First-principles data

Task: estimate the r²SCAN+rVV10 result for one He atom in bridged organosilica glass (SiCOH) with 25% CH2 and 75% O bridges (simulated as Si32C16O48H32) (at the bottleneck of one simulation cell, in a ring of 8 Si, 2 C and 6 O atoms, centered 2.17 Å from the nearest atom of the unperturbed glass, shortest contact He–H 2.20 Å) (remark: not checked against measurements; the glass is a bond-switching model).
Answer: overall permeation barrier along the optimal minimum-energy path (MEP) through the glass, referenced to the isolated gas species 0.20 eV, diffusion activation energy ED (maximum along the most favourable pathway through the glass, measured from the most stable site) 0.23 eV and ZPVE contribution to the permeation energy barrier 0.04 eV

Q: What does PBE0-D3(BJ) on r²SCAN+rVV10 geometries give for one CO molecule in a-Si:H supercell of composition H12Si108 (hydrogen atomic fraction 10%) (bottleneck in one amorphous cell, ringed by 11 Si atoms, centred 1.27 Å from the closest atom of the unperturbed matrix, shortest contact d(C–H) = 2.22 Å) (remark: not checked against measurements; a learned potential made the glass; for the intact gas, which may also react with the glass; the gas is partly an ion, which semilocal DFT favours)?
A: The overall permeation barrier along the optimal minimum-energy path (MEP) through the glass, referenced to the isolated gas species is 2.14 eV and the diffusion activation energy ED (maximum along the most favourable pathway through the glass, measured from the most stable site) is 1.99 eV.

Q: What does r²SCAN on r²SCAN+rVV10 geometries give for one Xe atom in a-SiOCN (11 at.% H, Si40O40N18C10H14 supercell) (at the diffusion bottleneck of one supercell, ring containing 11 Si, 2 C, 2 N and 7 O, centred 2.32 Å from the nearest atom of the undistorted network, closest approach Xe···H 2.56 Å) (remark: not checked against measurements; the glass is a bond-switching model)?
A: The overall permeation barrier along the optimal minimum-energy path (MEP) through the glass, referenced to the isolated gas species is 1.43 eV and the diffusion activation energy ED (maximum along the most favourable pathway through the glass, measured from the most stable site) is 1.53 eV.

Q: What does r²SCAN+rVV10 give for one Kr atom in fluorosilicate glass (SiOF) with 7% F (modelled as Si36F8O68) (at one cell's bottleneck, in a ring of 11 Si and 11 O atoms, centred 2.11 Å from the nearest atom of the undisturbed glass, closest contact Kr to O 2.88 Å) (remark: not checked against measurements; the glass is a bond-switching model)?
A: The overall permeation barrier along the optimal minimum-energy path (MEP) through the glass, referenced to the isolated gas species is 0.92 eV, the diffusion activation energy ED (maximum along the most favourable pathway through the glass, measured from the most stable site) is 1.20 eV and the ZPVE contribution to the permeation energy barrier is 0.01 eV.

Q: What does r²SCAN+rVV10 give for one N2 molecule in amorphous ZrO2 (at one cell's bottleneck, in a ring of 4 Zr and 4 O atoms, centred 1.52 Å from the nearest atom of the undisturbed glass, closest contact N to O 2.05 Å) (remark: not checked against measurements; a learned potential made the glass; for the intact gas, which may also react with the glass; a lower path may be missing)?
A: The overall permeation barrier along the optimal minimum-energy path (MEP) through the glass, referenced to the isolated gas species is 4.74 eV, the diffusion activation energy ED (maximum along the most favourable pathway through the glass, measured from the most stable site) is 3.56 eV and the ZPVE contribution to the permeation energy barrier is 0.09 eV.

Task: estimate the r²SCAN on r²SCAN+rVV10 geometries result for one Xe atom in densified amorphous SiO2 (at one cell's bottleneck, in a ring of 9 Si and 9 O atoms, centred 1.64 Å from the nearest atom of the undisturbed glass, closest contact Xe to O 2.68 Å) (remark: not checked against measurements; the glass is a bond-switching model).
Answer: overall permeation barrier along the optimal minimum-energy path (MEP) through the glass, referenced to the isolated gas species 4.95 eV and diffusion activation energy ED (maximum along the most favourable pathway through the glass, measured from the most stable site) 3.72 eV

Q: What does rev-vdW-DF2 on r²SCAN+rVV10 geometries give for one CO molecule in porous organosilicate glass (SiCOH) with two methyl groups to three Si (modelled as Si27C18O45H54) (at one cell's bottleneck, centred 3.24 Å from the nearest atom of the undisturbed glass, closest contact C to H 2.95 Å) (remark: not checked against measurements; the glass is a bond-switching model; what the saddle joins is unconfirmed; a lower path may be missing; the top is approximate, as no saddle converged)?
A: The overall permeation barrier along the optimal minimum-energy path (MEP) through the glass, referenced to the isolated gas species is -0.18 eV and the diffusion activation energy ED (maximum along the most favourable pathway through the glass, measured from the most stable site) is 0.05 eV.

Task: estimate the PBE0-D3(BJ) on r²SCAN+rVV10 geometries result for one HCl molecule in non-crystalline silicon oxycarbide containing 9 atom % C but no H (simulation cell Si42C10O64) (bottleneck geometry for a single cell: centre to nearest atom of the empty glass 1.79 Å, ring composition 8 Si, 2 C and 6 O, shortest guest–glass separation H···O 1.58 Å) (remark: not checked against measurements; the glass is a bond-switching model; for the intact gas, which may also react with the glass).
Answer: overall permeation barrier along the optimal minimum-energy path (MEP) through the glass, referenced to the isolated gas species 3.94 eV and diffusion activation energy ED (maximum along the most favourable pathway through the glass, measured from the most stable site) 4.43 eV

Q: What does rev-vdW-DF2 on r²SCAN+rVV10 geometries give for one Ar atom in sp²-bonded a-BN (bottleneck of one cell, ring atoms: 8 B and 8 N, center to nearest atom of unperturbed glass: 1.28 Å, shortest contact: 2.43 Å for Ar–B) (remark: not checked against measurements; the glass is a bond-switching model; bonds of the glass change)?
A: The overall permeation barrier along the optimal minimum-energy path (MEP) through the glass, referenced to the isolated gas species is 3.35 eV and the diffusion activation energy ED (maximum along the most favourable pathway through the glass, measured from the most stable site) is 3.59 eV.

Q: What does r²SCAN on r²SCAN+rVV10 geometries give for one H2 molecule in amorphous phase of MgSiO3 (bottleneck geometry for a single cell: centre to nearest atom of the empty glass 1.98 Å, ring composition 2 Mg, 3 Si and 5 O, shortest guest–glass separation H···O 1.96 Å) (remark: not checked against measurements; a learned potential made the glass; bonds of the glass change)?
A: The overall permeation barrier along the optimal minimum-energy path (MEP) through the glass, referenced to the isolated gas species is 1.08 eV and the diffusion activation energy ED (maximum along the most favourable pathway through the glass, measured from the most stable site) is 1.06 eV.

Task: estimate the r²SCAN+rVV10 result for one Ne atom in amorphous SiBCN with 8% H (modelled as Si28B24N54C8H10) (at one cell's bottleneck, in a ring of 6 Si, 3 B, 2 C and 7 N atoms, centred 1.53 Å from the nearest atom of the undisturbed glass, closest contact Ne to H 1.89 Å) (remark: not checked against measurements; the glass is a bond-switching model).
Answer: overall permeation barrier along the optimal minimum-energy path (MEP) through the glass, referenced to the isolated gas species 0.39 eV, diffusion activation energy ED (maximum along the most favourable pathway through the glass, measured from the most stable site) 0.56 eV and ZPVE contribution to the permeation energy barrier 0.02 eV

Task: estimate the r²SCAN+rVV10 result for one triplet O2 molecule in organosilicate glass (SiCOH) with one methyl group to each Si (modelled as Si22C22O33H66) (at one cell's bottleneck, centred 2.02 Å from the nearest atom of the undisturbed glass, closest contact O to H 2.43 Å) (remark: not checked against measurements; the glass is a bond-switching model; the search can miss sites where the gas takes an electron or reacts; a lower path may be missing).
Answer: overall permeation barrier along the optimal minimum-energy path (MEP) through the glass, referenced to the isolated gas species 0.07 eV, diffusion activation energy ED (maximum along the most favourable pathway through the glass, measured from the most stable site) 0.32 eV and ZPVE contribution to the permeation energy barrier 0.03 eV

Q: What does r²SCAN+rVV10 give for one CO molecule in hydrogenated amorphous silicon carbide (SiC:H) with 42% H (modelled as Si40C44H60) (at one cell's bottleneck, centred 1.23 Å from the nearest atom of the undisturbed glass, closest contact C to H 1.87 Å) (remark: not checked against measurements; the glass is a bond-switching model; for the intact gas, which may also react with the glass)?
A: The overall permeation barrier along the optimal minimum-energy path (MEP) through the glass, referenced to the isolated gas species is 0.86 eV, the diffusion activation energy ED (maximum along the most favourable pathway through the glass, measured from the most stable site) is 1.10 eV and the ZPVE contribution to the permeation energy barrier is 0.05 eV.

Task: estimate the PBE0-D3(BJ) on r²SCAN+rVV10 geometries result for one Ne atom in amorphous phase of HfO2 (remark: not checked against measurements; a learned potential made the glass; in some cells the gas only turns or shifts at the saddle, or a lower path may be missing).
Answer: median of ETS − E_gas for permeation over 5 cells (TS: highest point of the easiest path through the glass, gas: free-gas reference state) 3.06 eV

Q: What does r²SCAN on r²SCAN+rVV10 geometries give for one Xe atom in hydrogenated amorphous carbon (a-C:H, 36 at.% H, C96H54 cell) (bottleneck in one amorphous cell, ringed by 24 C atoms, centred 1.79 Å from the closest atom of the unperturbed matrix, shortest contact d(Xe–H) = 2.27 Å) (remark: not checked against measurements; the glass is a bond-switching model)?
A: The overall permeation barrier along the optimal minimum-energy path (MEP) through the glass, referenced to the isolated gas species is 3.76 eV and the diffusion activation energy ED (maximum along the most favourable pathway through the glass, measured from the most stable site) is 3.55 eV.

Task: estimate the r²SCAN+rVV10 result for one triplet O2 molecule in SiO2 (amorphous, Si:OH = 6:1, model formula Si36O75H6) (remark: not checked against measurements; the glass is a bond-switching model; the search can miss sites where the gas takes an electron or reacts).
Answer: median of ETS − E_gas for permeation over 5 cells (TS: highest point of the easiest path through the glass, gas: free-gas reference state) 0.68 eV, E_top − E_gas for permeation, ZPE included (highest point of the easiest path through the glass above the free-gas level, 5-cell median) 0.71 eV, median diffusion activation energy ED (5 cells, maximum along the most favourable pathway through the glass, measured from the most stable site) 1.00 eV and zero-point-corrected migration barrier (maximum along the most favorable pathway through the glass, referenced to the deepest site, median of 5 simulation cells) 1.01 eV

Q: What does r²SCAN+rVV10 give for one N2 molecule in hydrogenated amorphous silicon carbonitride (SiCN:H) with 21% H (modelled as Si46N32C26H28) (at one cell's bottleneck, centred 1.21 Å from the nearest atom of the undisturbed glass, closest contact N to H 1.93 Å) (remark: not checked against measurements; the glass is a bond-switching model; for the intact gas, which may also react with the glass; the gas only turns or shifts at the saddle; the gas is partly an ion, which semilocal DFT favours)?
A: The overall permeation barrier along the optimal minimum-energy path (MEP) through the glass, referenced to the isolated gas species is 4.41 eV, the diffusion activation energy ED (maximum along the most favourable pathway through the glass, measured from the most stable site) is 4.66 eV and the ZPVE contribution to the permeation energy barrier is 0.08 eV.

Q: What does r²SCAN+rVV10 give for one Ar atom in phosphosilicate glass (P/Si molar ratio 0.125, simulated as Si32P4O74) (bottleneck geometry for a single cell: centre to nearest atom of the empty glass 2.11 Å, ring composition 8 Si, 2 P and 10 O, shortest guest–glass separation Ar···O 2.81 Å) (remark: not checked against measurements; the glass is a bond-switching model)?
A: The overall permeation barrier along the optimal minimum-energy path (MEP) through the glass, referenced to the isolated gas species is 0.96 eV, the diffusion activation energy ED (maximum along the most favourable pathway through the glass, measured from the most stable site) is 1.20 eV and the ZPVE contribution to the permeation energy barrier is 0.02 eV.

Q: What does r²SCAN on r²SCAN+rVV10 geometries give for one He atom in amorphous Si3N4 (at one cell's bottleneck, in a ring of 4 Si and 4 N atoms, centred 1.85 Å from the nearest atom of the undisturbed glass, closest contact He to N 2.02 Å) (remark: not checked against measurements; a learned potential made the glass)?
A: The overall permeation barrier along the optimal minimum-energy path (MEP) through the glass, referenced to the isolated gas species is 2.55 eV and the diffusion activation energy ED (maximum along the most favourable pathway through the glass, measured from the most stable site) is 2.31 eV.

Task: estimate the r²SCAN on r²SCAN+rVV10 geometries result for one H2 molecule in organosilicate glass (SiCOH) with one methyl group to three Si (modelled as Si30C10O55H30) (at one cell's bottleneck, in a ring of 13 Si and 13 O atoms, centred 1.55 Å from the nearest atom of the undisturbed glass, closest contact H to H 2.10 Å) (remark: not checked against measurements; the glass is a bond-switching model).
Answer: overall permeation barrier along the optimal minimum-energy path (MEP) through the glass, referenced to the isolated gas species 0.30 eV and diffusion activation energy ED (maximum along the most favourable pathway through the glass, measured from the most stable site) 0.33 eV

Q: What does r²SCAN+rVV10 give for one Xe atom in hydrogenated amorphous silicon carbonitride (SiCN:H) with 39% H (modelled as Si36N22C28H54) (at one cell's bottleneck, centred 0.98 Å from the nearest atom of the undisturbed glass, closest contact Xe to H 2.59 Å) (remark: not checked against measurements; the glass is a bond-switching model)?
A: The overall permeation barrier along the optimal minimum-energy path (MEP) through the glass, referenced to the isolated gas species is 1.43 eV, the diffusion activation energy ED (maximum along the most favourable pathway through the glass, measured from the most stable site) is 1.50 eV and the ZPVE contribution to the permeation energy barrier is 0.01 eV.

Task: estimate the PBE0-D3(BJ) on r²SCAN+rVV10 geometries result for one NH3 molecule in amorphous Si4O5N2 (at one cell's bottleneck, centred 2.31 Å from the nearest atom of the undisturbed glass, closest contact H to O 1.96 Å) (remark: not checked against measurements; a learned potential made the glass; one of the path's saddles is unconfirmed, so the barrier may be too low).
Answer: overall permeation barrier along the optimal minimum-energy path (MEP) through the glass, referenced to the isolated gas species 0.30 eV and diffusion activation energy ED (maximum along the most favourable pathway through the glass, measured from the most stable site) 1.54 eV

Task: estimate the PBE0-D3(BJ) on r²SCAN+rVV10 geometries result for one H2 molecule in amorphous phase of Si2N2O (bottleneck geometry for a single cell: centre to nearest atom of the empty glass 1.5 Å, ring composition 5 Si, 3 N and 2 O, shortest guest–glass separation H···O 1.89 Å) (remark: not checked against measurements; a learned potential made the glass).
Answer: overall permeation barrier along the optimal minimum-energy path (MEP) through the glass, referenced to the isolated gas species 1.80 eV and diffusion activation energy ED (maximum along the most favourable pathway through the glass, measured from the most stable site) 1.92 eV

Q: What does r²SCAN on r²SCAN+rVV10 geometries give for one H2 molecule in amorphous phase of InGaZnO4 (bottleneck in one cell, ring of 2 Ga + 1 In + 1 Zn + 4 O, center 1.75 Å from the closest atom of the pristine glass, closest contact d(H–O) = 1.88 Å) (remark: not checked against measurements; a learned potential made the glass; for the intact gas, which may also react with the glass; a lower path may be missing)?
A: The overall permeation barrier along the optimal minimum-energy path (MEP) through the glass, referenced to the isolated gas species is 1.89 eV and the diffusion activation energy ED (maximum along the most favourable pathway through the glass, measured from the most stable site) is 1.57 eV.